Calculated properties

harmonic transition-state theory on r²SCAN+rVV10//rev-vdW-DF2 run on the reaction HCOOH* → COOH* + H* on Mo(321) precovered with 9.0 CO per nm², 1.11 nm² cell (remark: the same calculation in rev-vdW-DF2 missed its lab check on clean surfaces' barriers; the layer has a lower arrangement that the search missed; the layer rearranges into a higher form than its reference, and a lower one may exist; the search may have missed a lower arrangement of the layer; any barrier to entering the layer is left out) finished: log10 γ (reaction probability per gas-phase collision with the surface, no blocking by the layer, 300 °C) = 0.0
r²SCAN with semicore states run on In-Ga-O in the amorphous phase (In:Ga at. ratio 1:5), O atom (bonded to 1 In and 2 Ga at 1.85 to 2.20 Å), defect-free, quenched sample 7 (remark: such values missed their lab check; a learned potential made the glass) finished: ¹⁷O C_Q = 4.57 MHz
r²SCAN+rVV10 run on short-circuited TiN(111)/Al0.67Sc0.33N(0001)/TiN(111) capacitor with a wurtzite film and Ti-terminated electrodes, 8 cation planes thick, ordered alloy with zigzag chains of the rarer cation, rock-salt TiN strained to fit the film, abrupt single-domain model, with 1 N removed and 1 O added for each outermost cation at its top interface (remark: not checked against measurements; the electrode is strained by up to 5.6%) finished: energy difference between the two polarisation directions (upward minus downward) = -0.98 J/m^2, top-electrode bias that makes the up and down polarization states degenerate, to first order = 0.46 V
rev-vdW-DF2 run on Ir(111), with a quarter layer of O in fcc hollows (2×2), band of the C-C stretch of CH bonded to two C and Pt (mixed with the scissor of CH2 bonded to C and Ir; the lower in wavenumber of 2 such; one mode per cell) at the reacting site after the step Pt(MeCp)Me3 → C9H15Pt* + H* (Pt(MeCp)Me3 dissociates at a C-H bond of the ring's methyl), 1.0 nm² cell (remark: the product may have lower forms) finished: average length of the stretching bonds = 1.415 angstrom
HSE06 on r²SCAN geometries run on Ga-Zn-O in the amorphous phase (Ga:Zn at. ratio 1:1), O atom (bonded to 1 Ga and 2 Zn; 3.49 Å from the defect) at an O vacancy (charge 0; the missing O was bonded to 4 Zn; nearest metals Zn at 1.8 Å, Zn at 1.8 Å, Zn at 1.9 Å, Zn at 3.0 Å and Ga at 3.3 Å) (remark: such values missed their lab check; a learned potential made the glass) finished: ¹⁷O C_Q = 4.10 MHz
HSE06-D3(BJ)//r²SCAN+rVV10 run on α-cristobalite SiO2(101) with single silanols (one OH per surface Si) at 4.9 per nm², reaction O-Cu(acac)* + HCOOH → O-Cu(O2CH)* + Hacac (co-reactant's ligand exchange; following O-H* + Cu(acac)2 → O-Cu(acac)* + Hacac; the grafted Cu is bonded to one O of the surface), 1.63 nm² cell (remark: r2SCAN+rVV10 missed its lab check on barriers; a higher saddle may lie on the way) finished: activation energy from the adsorbed state = 1.08 eV, relative energy of the transition state (zero = separated reactants) = 0.10 eV, reverse activation barrier measured from the adsorbed final state = 0.17 eV, overall kinetic barrier for reaction and desorption (largest cumulative climb between any state and a later one) = 1.99 eV
r2SCAN run on amorphous In-Ga-Zn-O (In:Ga:Zn = 4:1:1), In atom (bonded to 6 O; 2.31 Å from the defect) at an O vacancy (charge +2; the missing O was bonded to 4 In; nearest metals In at 2.0 Å, In at 2.3 Å, In at 2.5 Å, In at 2.6 Å and In at 3.1 Å) (remark: not checked against measurements; a learned potential made the glass; includes a lasting rearrangement of the glass; without the cell's charged background, about 0.2 eV higher per unit of positive charge; with the core hole its sign may differ) finished: In 1s binding energy shift in the initial-state approximation, relative to the In mean in the pristine film = -0.14 eV, initial-state ΔBE(In 1s) vs. the same atom without the defect = 0.28 eV
HSE06 run on rutile SnO2 in P42/mnm, Si on O's site (remark: this charge state isn't settled) finished: silicon displacement from the lattice site in the +6 charge state = 1.71 angstrom, silicon displacement from the lattice site in the +4 charge state = 1.74 angstrom
HSE06-D3(BJ)//r²SCAN+rVV10 run on bare GaP(110), etch step CH2F2(g) → CH2F (on 1 P) + F (on 1 Ga) (CH2F2 breaking its C-F bond), 1.25 nm² cell (remark: not checked against measurements) finished: adsorption energy E_ads prior to reaction, with negative values for exothermic adsorption = -0.35 eV, reaction energy from the separated reactants to the product = -1.24 eV
RPBE//rev-vdW-DF2 run on CH3CH2OH* → CH3CHOH* + H* on Ru(0001) precovered with 9.8 CO/nm², 1.02 nm² cell (remark: includes a transfer of charge that depends on the cell, and is probably overstated; the barrier may be too high, as the path starts above the reactants' lowest state) finished: reverse barrier referenced to the products adsorbed separately = 1.80 eV
r2SCAN run on Mn_Si substitutional defect at the coincidence interface formed by the Si-terminated (111) surfaces of CoSi2 and zinc-blende SiC, one solute atom per 1.10 nm², matched at 9:13 surface cells, rotated by 13.9°, SiC strained by 1.5% and 1.5% (remark: not checked against measurements; an idealized interface, with no sites tried inside the SiC) finished: E_seg,FS (substitutional site in bulk CoSi2, solute on the CoSi2 fracture surface, negative if favourable) = -0.77 eV
BEEF-vdW on rescaled rev-vdW-DF2 geometries run on Si/Ti-terminated C54-TiSi2(131) surface with one top-plane Ti atom replaced by In, axes a < b < c (remark: the same calculation in rev-vdW-DF2 missed its lab check on pure metals) finished: substitutional impurity formation energy (μ_In set by gaseous InH3 minus 3/2 H2, μ_Ti by bulk solid Ti) = -0.91 eV, segregation energy E_seg with respect to the same type of site at a depth of 4.6 Å (negative if this site is favoured) = -2.85 eV
detailed balance with unit sticking on RPBE//rev-vdW-DF2 run on AlH(CH3)Cl* on Al/Ru-terminated RuAl(110) (remark: the same calculation in rev-vdW-DF2 missed its lab check on binding energies) finished: log10 k_des(200 °C) in s⁻¹ = -4.6, log10 k_des(300 °C) in s⁻¹ = -0.9, log10 k_des(400 °C) in s⁻¹ = 1.7
binary-encounter-Bethe (BEB) theory on Hartree-Fock orbitals with an ωB97M-V threshold run on gaseous PdCl2(tmeda), name: dichloro(tetramethylethylenediamine)palladium (remark: not checked against measurements; its ionization threshold is unsure) finished: peak value of the total electron ionisation cross-section Q_ion = 30.9 Å², electron ionization (EI) cross-section peak energy = 77 eV
r²SCAN + T-matrix and Boltzmann transport run on 4H-CSi, Ta_{C} center, 4H polytype, quasi-cubic (k) C site, charge +3, Ta relaxed off the site, like an interstitial beside a vacancy, no free-carrier scattering, 1e20 defects/cm³ (remark: this method missed its lab check on dopants that give free carriers; the defect's scattering is probably a little low) finished: phonon thermal conductivity normal to the c-axis at 300 K = 95.4 W m-1 K-1, κ_L ∥ c at 300 K = 89.9 W m-1 K-1
HSE06 ΔSCF on r²SCAN+rVV10 geometries run on a-Al2O3 with F coverage of 7.2 nm⁻², surface F atom (bonded to Al, and to Mg of the adsorbate; 0.2 Å above the adsorbate-free surface's top heavy atom; one of 2 alike) beside intact adsorbed MgCp2, coverage 0.90 per nm² (remark: its lab check passed, but had no case like this; one small patch, and a learned potential made the glass; the surface is metastable, as it has a lower form; partly dissociated, with a bond stretched by over 18%; a bond of the surface opens) finished: F 1s BE (vs. E_vac of the adsorbate-free surface, one-point calibration to experiment) = 692.93 eV
rev-vdW-DF2 run on C2H4 on η2-CuAl(001) with mixed Al/Cu termination (cell axes ordered b < c < a) (remark: this method missed its lab check) finished: adsorption energy (negative values indicate binding) = -1.38 eV, E_f (vs. CH4(g), H2(g)) = 0.98 eV
optB88-vdW//rev-vdW-DF2 run on the reaction HCl* → Cl* + H* on Al-terminated D023-ZrAl3(110) (remark: the same calculation in rev-vdW-DF2 missed its lab check) finished: activation energy from the adsorbed reactant = 0.10 eV, transition-state energy referenced to the vapour-phase reactant = -0.19 eV
HISS run on Si₂O≡Si• centre near the interface of SiO2 on Si0.75Ge0.25(001) pseudomorphically strained to Si, 0.7 Å into the Si0.75Ge0.25 from interface 2, total charge +1, reaction: Si-F → bare Si + F in a nearby bond (remark: one path at one site in one model; not checked against measurements) finished: final-state energy vs. neutral passivated site plus a hole at E_V of Si0.75Ge0.25 = 1.64 eV
CCSD(T)//ωB97X-D3(BJ) run on gas-phase dissociation YEt2(OH) → YEt2 + OH (remark: not checked against measurements) finished: BDE at 0 K = 5.62 eV
PBEsol run on cubic RhSi in P2_13, cubic, B20 structure, in shear on (001) along [010], other stresses relaxed finished: Cauchy shear stress at 15.8% shear strain = 11.1 GPa, Cauchy shear stress at 16.6% shear strain = 11.0 GPa, Cauchy shear stress at 17.5% shear strain = 10.5 GPa
rev-vdW-DF2 run on OH–Si(111) with one OH on every atop site, band of the Mo-O stretch of O bonded to Mo and Si (mixed with the Si-O stretch of O bonded to Mo and Si; bend of OH bonded to Si; one mode per cell) at the reacting site after the step O-H* + MoO2Cl2 → O-MoO2Cl* + HCl, 1.2 nm² cell (remark: not checked against measurements; an idealized termination; the product may have lower forms) finished: out-of-plane IR intensity per cell = 37 km/mol
G0W0@ωB97X-D3(BJ)//ωB97X-D3(BJ) run on gaseous Cr(CO)5(NCMe), name: (acetonitrile)pentacarbonylchromium (remark: not checked against measurements) finished: vertical ionization energy from occupied level 13 (counted from the HOMO, degenerate levels as one) = 18.2 eV, vertical ionization energy from occupied level 14 (counted from the HOMO, degenerate levels as one) = 18.3 eV, vertical ionization energy from occupied level 15 (counted from the HOMO, degenerate levels as one) = 19.0 eV, vertical ionization energy from occupied level 16 (counted from the HOMO, degenerate levels as one) = 25.8 eV, vertical ionization energy from occupied level 17 (counted from the HOMO, degenerate levels as one) = 29.7 eV, vertical ionization energy from occupied level 18 (counted from the HOMO, degenerate levels as one) = 33.8 eV
HSE06 run on tetragonal perovskite O3PbTi, F_{i} center (remark: the guest may have taken a host atom's site; this charge state isn't settled) finished: shortest F–Ti separation, defect charge +3 = 1.88 angstrom
rev-vdW-DF2//r²SCAN+rVV10 run on otherwise Cl-covered Ge(001)-2×1, reaction I* + H* → HI(g) (recombinative desorption) at the two atoms of one dimer (Ge-I and Sn-H), 2.56 nm² cell (remark: r2SCAN+rVV10 missed its lab check on barriers) finished: activation barrier = 0.85 eV, reverse activation barrier measured from the adsorbed final state = 0.20 eV, overall kinetic barrier for reaction and desorption (largest cumulative climb between any state and a later one) = 1.38 eV
PBEsol on r²SCAN+rVV10 geometries run on perovskite BaTiO3 with 1 Bi and 1 K for Ba per 8 formula units, lowest arrangement found, stress-free, space group Cm, pseudocubic axes a ≤ b ≤ c (remark: not checked against measurements; functionals give different space groups) finished: mean Z*_aa(Bi) = 4.67 e, average Z*_bb(Bi) = 4.67 e, mean Bi Born charge Z* parallel to the c axis = 3.94 e, mean Z*_aa(Ti) = 6.62 e, average Z*_bb(Ti) = 6.62 e, mean Ti Born charge Z* parallel to the c axis = 5.23 e
RPBE//r²SCAN+rVV10 run on a-TiO2(001) (a = anatase), initially bare, with 3.1 O per nm² each replaced by 2 F, reaction O(surface) + 2 HF(g) → 2 F(surface) + H2O(g), 1.28 nm² cell (remark: not checked against measurements; the starting surface has a lower form) finished: coverage-averaged reaction energy, 0 → this coverage = -2.02 eV, interval-averaged reaction energy (coverage from 1.6/nm² to the current coverage) = -1.33 eV
r²SCAN+rVV10 run on zb-ZnS(110) with 1 ML H2S (one per top Zn), a third of the H2S dissociated to SH + H, etch step *Zn + *SH + HCl(g) → *Zn-Cl + H2S(g) (HCl turning SH into H2S), 1.22 nm² cell (remark: not checked against measurements; the reference surface relaxed to a lower form) finished: activation energy from the adsorbed state = 0.43 eV, apparent activation barrier relative to the separated reactants = 0.06 eV, reverse barrier height referenced to an intermediate = 0.03 eV
DD-PBE0 on HSE06 geometries run on monoclinic HfO2, (S_{O} + Cu_{i}) complex, charge 0, spin 1/2, on the O site with 3 Hf at a mean 2.08 Å, about C1 symmetry, nucleus: O with 4 Hf at 2.14 to 2.28 Å, 3.01 Å from the atom with the most spin (remark: this charge is never the stable one) finished: isotropic ¹⁷O HFCC = -14.2 MHz, anisotropic ¹⁷O hyperfine coupling constant b (A∥ = a + 2b) = -7.23 MHz, electric quadrupole interaction constant eQV_zz/h of O-17 = -0.43 MHz, Voronoi spin population of the atom = 0.067 electrons
LAK on r²SCAN geometries run on amorphous Ga-Zn oxide (Ga:Zn = 1:5), O atom (bonded to 1 Ga and 3 Zn; 3.66 Å from the defect) at interstitial H (charge -1; as a hydroxyl; nearest metals Zn at 2.5 Å, Zn at 2.5 Å, Zn at 2.8 Å, Zn at 2.9 Å and Ga at 3.0 Å) (remark: such values missed their lab check; a learned potential made the glass; metals trap two of the electrons, and in HSE06 such forms are almost never as stable as charge +1; includes a lasting rearrangement of the glass) finished: ¹⁷O C_Q = 1.92 MHz
ωB97M-V//r²SCAN+rVV10 run on LiF(100) facet, ligand transfer F* + CH3OH → OCH3* + HF, which hands OCH3 to a top Li atom (originally bonded to 5 F), 1.18 nm² cell (remark: r2SCAN+rVV10 missed its lab check on barriers; a higher saddle may lie on the way; a lower path may exist; the saddle may be that of another motion) finished: activation energy from the adsorbed state = 1.82 eV, apparent activation barrier relative to the separated reactants = 1.42 eV, reverse reaction barrier with the products still adsorbed = 0.81 eV
rev-vdW-DF2 run on bare CoSi2(111), ending in a Si-Co-Si trilayer, ordered monolayer of the phosphonic acid C4H11O3P (R-PO(OH)2 → RPO3H* + ½ H2, R = butyl), 4.1 molecules per nm², 2 per cell (remark: this kind of calculation missed its lab check; a packing that reacted further is lower, so the layer may not last) finished: coating thickness t (highest atom of the surface before coating to highest atom of the monolayer, H ignored) = 7.0 angstrom